Simulation summary

BEEF-vdW gives W replacing vanadium (next to 4 Al and 8 V) in intermetallic V<sub>5</sub>Al<sub>3</sub> in C2/m (1 in 20) (remark: doubtful: it includes the strain energy of another functional's geometry) a substitution energy of 0.34 eV.